r2SCAN run on orthorhombic ZrAl2 in Cmmm, #65 finished: minimum over directions of the r2SCAN phonon-limited resistivity ρ at 300 K = 11.92 μΩ cm
HSE06 with spin-orbit coupling run on tetragonal CuHg2AlSe4 in I-42m, #121 finished: minimum direct gap minus fundamental gap from HSE06 with spin-orbit coupling = 0.00 eV, HSE06 energy gap without minus with spin-orbit interaction = 0.09 eV
r2SCAN run on monoclinic CaSc2Te4 in C2/m, #12 finished: D_calc = 4.72 g/cm3, E_compound − E_competing phases = 9 meV atom⁻¹, atomization energy per atom = 4.32 eV atom⁻¹
HSE06+D3 run on Ba2OTe in P4/nmm finished: ΔHf = -2.46 eV atom⁻¹
r2SCAN run on monoclinic Gd2ZrO5 in P21/c, #14 (remark: the magnetic order is undecided) finished: net spin moment = 0.00 μB per atom
r2SCAN run on rhombohedral Ti5Ge2C3 in R-3m, #166, spin-orbit: if heavy finished: phonon-limited resistivity at 300 K along the most conductive direction (r2SCAN, with any spin-orbit correction) = 13.39 μΩ cm, maximum-to-minimum directional resistivity ratio from r2SCAN with any spin-orbit coupling correction = 3.71, ρph(77 K) from Ziman's formula (r2SCAN, with any SOC correction) = 2.33 μΩ cm, phonon-limited TCR at 300 K (r2SCAN, including any SOC correction) = 0.403 % per K, r2SCAN Drude scattering time τ of electrons at 300 K, including any SOC correction = 17.3 fs, unscreened plasma frequency (r2SCAN, spin-orbit corrected where applicable) = 4.00 eV
HSE06 run on monoclinic RbCuTe3 in C2/c, #15 finished: net spin moment = 0.00 μB per atom
AMSET without the carriers' screening of phonons (r²SCAN's bands fitted to HSE06's, with spin-orbit coupling) run on tetragonal BiAl2Se4 in P4/nnc, #126 finished: AMSET-calculated electron mobility μe at 900 K = 1 cm²/(V s), n-type PF_max at 900 K calculated with AMSET = 1.1 μW/(cm K²), Seebeck coefficient calculated with AMSET at 900 K and an electron concentration of 10¹⁹ cm⁻³ = -517 μV K⁻¹, peak n-type ZT at 900 K with an assumed lattice thermal conductivity = 0.10, AMSET-calculated n-type mobility at 900 K along the axis with the second-highest mobility = 1 cm²/(V s), Fröhlich scattering rate for electrons in the pristine material at 900 K = 664.5 per ps